Computed values

## PdNiSi2, slab cut parallel to the (010) plane, about 11 Å thick (on the ordered crystal's own axes)
r2SCAN results
work function: 4.76 eV

## PbSnSeTe [R3m], (11-20) surface, 8.9 Å film
PBE results
surface energy: 0.20 J/m2

## ordered Hf0.25Zr0.25Ti0.5O2 [P2]
PBE results
mean distance from Zr to its 6 nearest neighbours: 2.094 Å
mean distance from Hf to its 6 nearest neighbours: 2.076 Å

## VNbS4 [P-6m2], neutral S monovacancy (next to 3 V), 24-atom cell, from the pure elements
PBE+D3(BJ) results
formation energy: 1.94 eV

## ordered CdSe0.5Te0.5 (11-20) surface [P3m1], 9.1 Å film
optB88-vdW results
ionization potential: 5.73 eV

## monoclinic Ga2S3 [Cc], (010) surface, 6.3 Å film
PBE0@PBE results
ionization potential: 7.47 eV

## strontium iodide (100) surface [Pnma], 12.6 Å film
PBE+D4 results
electron affinity: 2.37 eV

## Pt2GeSi [Pmn21]
WC results
density of states within about 0.4 eV of the Fermi level: 0.251 states/eV per atom